Calculated properties

Task: estimate the r2SCAN+rVV10 result for the Wulff shape of α-PbO2-type (Pbcn) TiO2 (bare, built from the faces (001), (100), (110)) (remark: not checked against measurements).
Answer: area share of the (110) faces 66 %, area share of the (001) faces 31 % and area share of the (100) faces 3 %